First-principles data

formula, symmetry, case, theory, remark, substitution energy [eV]
molybdenum triboride, R-3m, "Al_B, on 1 of 24 sublattice sites", DFT-PBEsol, -, 3.32
WCo, P63/mmc, "Ir substituting for Co, 1 in 18", DFT (LDA), doubtful: it includes the strain energy of another functional's geometry, 0.15
UFe₂B₆, Immm, "Se_B (3-fold site), on 1 of 18 sublattice sites", DFT (r2SCAN), doubtful: it includes the strain energy of another functional's geometry, 5.18
BaPt2As2, I4/mmm, "Ge substituting for As, 1 in 10", vdW-DF-cx, doubtful: it includes the strain energy of another functional's geometry, 0.09
Mg2TeCl2, R-3m, "Bi substituting for Te, 1 in 7", r2SCAN+D3(BJ), -, 2.41
NiSe, R-3m, "Cu substituting for Ni, 1 in 14", HSE06+D3(BJ), -, 0.26
2H-YCuO2, P63/mmc, "Mn substituting for Cu, 1 in 8", hybrid DFT (HSE06), -, -0.32
PuOsB₄, Cmmm, "Co_Os, on 1 of 4 sublattice sites", PET-OMat-S (machine-learned potential), not the ground state, -0.15
B20 PtAl, P213, "V substituting for Pt, 1 in 16", hybrid DFT (HSE06), doubtful: it includes the strain energy of another functional's geometry, 1.66
1T-PtS2, P-3m1, "Re substituting for Pt, 1 in 9", PET-OMat-S (machine-learned potential), doubtful: it includes the strain energy of another functional's geometry, 1.10
InGa₅Al₂As₈, R3m, "Pb_Al (site 1 of 2), on 1 of 6 sublattice sites", DFT (r2SCAN), -, 2.14
In2Ga5Sb7, Cm, "As substituting for Sb (site 3 of 7), 1 in 21", DFT-PBEsol, -, -0.36
Rh₄Cu₅, I4/mmm, "Ni_Cu (next to 4 Cu and 8 Rh), on 1 of 15 sublattice sites", SevenNet-0 (machine-learned potential), -, -0.10
δ-AuSn, P6₃/mmc, "As_Au, on 1 of 16 sublattice sites", hybrid DFT (HSE06), -, 0.99
TiTaV₂Ge₂, P4mm, "Pb_Ta, on 1 of 4 sublattice sites", MS-B86bl, doubtful: it includes the strain energy of another functional's geometry, 4.00
Bi₂Ge₃O₉, P6₃/m, "Ti_Ge, on 1 of 6 sublattice sites", DFT (r2SCAN), doubtful: it includes the strain energy of another functional's geometry, -4.17